β-Si3N4(0001) with 6.0 OH and 6.0 NH per nm², (1-ethyl-1,4-cyclohexadiene)(ethylbenzene)ruthenium adsorbed, 1.50 nm² cell by transition-state theory on HSE06-D3(BJ)//r²SCAN+rVV10 (remark: not checked against measurements; the slab has a lower form) → Arrhenius activation energy for molecular desorption (250 °C) 0.83 eV, lg(k_des/s⁻¹), molecular desorption, T = 150 °C 8.4, lg(k_des/s⁻¹), molecular desorption, T = 250 °C 10.4, lg(k_des/s⁻¹), molecular desorption, T = 350 °C 11.6, lg(k_des/s⁻¹), molecular desorption, T = 450 °C 12.5